Computed values

Calculations on MoO2Cl2 adsorbed on a full inhibitor layer of (3-aminopropyl)triethoxysilane (bound by APTES + H* → SiC7H18NO2* + C2H6O; 1.4 per nm²), less one molecule per cell, on OH-terminated amorphous SiO₂ (4.1 OH nm⁻²) (simulation cell cross-section 1.45 nm²) with ωB97M-V//r2SCAN+rVV10 (remark: not checked against measurements; one patch of a glass that a learned potential made; the slab has a lower form) yield a molecular adsorption energy (negative if bound) of -1.29 eV.